LaGe2TaO8 (I-4, tetragonal), indium-on-germanium substitution (site 1 of 2), 1/4 substitution by DFT-HSE06 -> calculated largest gap near E_F 2.839 eV, calculated energy separation between the highest filled and lowest empty states 2.248 eV, total spin magnetic moment of the cell 1 μB, largest local magnetic moment (spin contribution) 0.665 μB
Mg2ZrPt3 (P-3m1), neutral Zr-on-Pt antisite (next to 4 Mg and 4 Zr), 36-atom cell, from the pure elements by PET-OMAD-S (machine-learned potential) -> defect formation energy 2.40 eV
Ga2Ge2O7 (P2_1/c, monoclinic), (010) facet, slab thickness = 9.7 Å by DFT-HSE06 -> calculated minimum direct energy gap 3.805 eV
arsenopyrite-type FeAsSe, (010) facet, slab thickness = 14.5 Å by DFT-r2SCAN -> calculated band-gap energy 0.00 eV; vs experiment: bulk FeAsSe (arsenopyrite type, P21/c): band gap = 0.6 eV (ceramic, thermal gap, from resistivity at 600-900 K, resistivity vs temperature)
W4Mo (I4/m), Pb substituting for Mo, 1 in 5 by DFT-PBEsol -> energy of substitution 3.23 eV
KGaPo2 (I4/mcm, tetragonal) by TM (remark: doubtful: it includes the strain energy of another functional's geometry) -> enthalpy of formation -0.53 eV atom⁻¹
Ga5PAs4 (I-4m2, tetragonal), (100) facet, slab thickness = 6.0 Å by DFT-r2SCAN -> electron affinity χ 4.79 eV
InGa2AlAs4 (Pmm2, orthorhombic), neutral vacant arsenic site (next to 2 Al and 2 In), 32 atoms/cell by DFT-r2SCAN -> mean radial displacement of the defect's first coordination shell (positive outward) -0.192 Å, maximum atomic displacement in the host lattice 0.567 Å
MnGaSi (I4/mmm) by DFT-HSE06 -> mean density of states in a window of roughly ±0.4 eV centred on E_F 0.225 states/eV per atom
MgCd3Se3Te (P3m1, trigonal), (11-20) facet, slab thickness = 4.4 Å by HISS -> calculated minimum direct energy gap 3.500 eV
GaPbIO6 (P312, trigonal), (11-20) facet, slab thickness = 7.8 Å by DFT-PBEsol -> electron affinity χ 5.48 eV
MgCdZn2Te4 (R3m, rhombohedral) by DFT (LDA) (remark: doubtful: it includes the strain energy of another functional's geometry) -> enthalpy of formation -0.37 eV atom⁻¹
Sc3FeC3 (Cmcm, orthorhombic), neutral vacant scandium site (site 1 of 2), 28 atoms/cell by DFT-PBEsol (remark: doubtful: the cells may be in different spin or electronic states, so their differences needn't come from the stated change) -> spin polarization near E_F 0.83 %, total spin magnetic moment of the cell 0.866 μB, largest local magnetic moment (spin contribution) 0.548 μB
AgAu3Ga3 (Fmm2) by DFT-r2SCAN -> mean separation ⟨d⟩ between gold and its 12 closest neighbors 2.910 Å
Ca2Al3Se6 (C2/m, monoclinic) by DFT-HSE06 -> enthalpy of formation -1.23 eV atom⁻¹
CdHg4S2Se3 (I-4m2, tetragonal), (100) facet, slab thickness = 8.5 Å by TASK -> calculated band-gap energy 1.36 eV
Co7Pt (Fm-3m), Cu substituting for Pt, 1 in 4 by PBEsol+DMFT -> largest screened d-shell local moment in the paramagnetic phase 1.014 μB, largest equal-time local magnetic moment of any d shell 1.702 μB
Mg14MnBi (P-6m2, hexagonal) by DFT-r2SCAN -> mean density of states in a window of roughly ±0.4 eV centred on E_F 0.438 states/eV per atom, spin polarization near E_F -12.22 %, largest local magnetic moment (spin contribution) 4.372 μB
Pt6Te7I (R3m, rhombohedral), two solute atoms far from each other by PET-MAD-S 1.6 (machine-learned potential) -> pairwise interaction energy ΔE_int (positive = repulsive) 0.069 eV
Pd5Ag3 (Fmmm, orthorhombic), (110) facet, slab thickness = 4.5 Å by DFT-PBEsol -> work function 5.14 eV
Hf3TiAl8 (R3m, rhombohedral), niobium-on-hafnium substitution (next to 12 Al, 1 Hf and 3 Ti), 1/12 substitution by DFT-r2SCAN -> energy of substitution 0.57 eV
Au5Cu4 (I4/mmm, tetragonal), (001) facet, slab thickness = 7.3 Å by DFT-HSE06 (remark: doubtful: the k-mesh, or the interpolation on it, may be too coarse) -> work function 4.60 eV
Ti3Pt4Si4 (C2/m), neutral Pt vacancy, 33-atom cell by DFT-r2SCAN -> mean radial displacement of the defect's first coordination shell (positive outward) -0.143 Å, maximum atomic displacement in the host lattice 0.236 Å
TiNbCAs (P6_3mc, hexagonal), neutral vacant niobium site, 32 atoms/cell by GAM -> mean density of states in a window of roughly ±0.4 eV centred on E_F 0.440 states/eV per atom
Pd3AgCu2 (P4/mmm, tetragonal), neutral copper-on-palladium antisite defect (8-fold site), 24 atoms/cell by DFT-r2SCAN -> mean radial displacement of the defect's first coordination shell (positive outward) -0.060 Å, maximum atomic displacement in the host lattice 0.060 Å
KAgF4 (I4/mcm, tetragonal), oxygen-on-fluorine substitution, O doping level: 12.5% by TASK -> total spin magnetic moment of the cell 1 μB, largest local magnetic moment (spin contribution) 0.871 μB
CsSnF3 (Pnma, orthorhombic), (010) facet, slab thickness = 4.5 Å by DFT (LDA) -> calculated minimum direct energy gap 4.341 eV
Ti3Al (I4/mmm, tetragonal), lead-on-aluminum substitution, 1/9 substitution by DFT-HSE06 -> energy of substitution 0.60 eV
Pb4SeTe3 (Cmmm, orthorhombic), neutral vacant lead site (next to 2 Se and 4 Te), 32-atom supercell, referenced to the pure elements by DFT-r2SCAN -> defect formation energy 2.36 eV
V2MnRu3 (P4/mmm, tetragonal), (101) facet, slab thickness = 8.5 Å by DFT-PBEsol (remark: not the ground state) -> mean density of states in a window of roughly ±0.2 eV centred on E_F 1.021 states/eV per atom, spin polarization near E_F -10.24 %, largest local magnetic moment (spin contribution) 3.592 μB
NaCaCoH6 (F-43m, cubic), neutral vacant sodium site, 36 atoms/cell by DFT (LDA) -> total spin magnetic moment of the cell 1 μB, largest local magnetic moment (spin contribution) 0.220 μB
La3Mn2N5 (Immm, orthorhombic), (100) facet, slab thickness = 3.6 Å by BEEF-vdW (remark: not the ground state) -> magnetic moment 0.77 μB/atom